DFT results

compound; symmetry; system; method; work function [eV]
B3N2P; P3m1, trigonal; (11-20)-oriented surface, 8.3-Å-thick slab; DFT-PBEsol; 4.6